Calculated properties

When the (11-20) surface of Ag2In in R-3m (6.3 Å film) is calculated with MACE-MPA-0 (machine-learned potential), the surface energy is 0.52 J/m².
We ran SevenNet-l3i5 (machine-learned potential) on the (0001) surface of geikielite (MgTiO3) in R-3 (9.2 Å film) and found that its surface energy is 0.99 J/m².
When the (100) surface of TiGeSi in No. 43 (6.2 Å film) is calculated with DFT (PBEsol) (remark: doubtful: it includes the strain energy of another functional's geometry), the surface energy is 2.07 J/m².
We ran r2SCAN meta-GGA on the (112̄0) surface of nickel monoaluminide (NiAl) in No. 166 (8.2 Å film) and found that its surface energy is 1.89 J/m².
When the (101̄1) surface of Ba₂P in No. 166 (11.7 Å film) is calculated with SevenNet-0 (machine-learned potential), the surface energy is 0.33 J/m².
We ran PBE+D3(BJ) on the (112̄0) surface of GaAl₃PAs₃ in No. 160 (4.0 Å film) (remark: doubtful: it includes the strain energy of another functional's geometry) and found that its surface energy is 0.83 J/m².
When the (11-20) surface of PtAuIn4 in R-3m (7.0 Å film) is calculated with MACE-MPA-0 (machine-learned potential), the surface energy is 0.63 J/m².
When the (112̄0) surface of GaAlNP in No. 156 (5.3 Å film) is calculated with r2SCAN meta-GGA (remark: doubtful: it includes the strain energy of another functional's geometry), the surface energy is 0.78 J/m².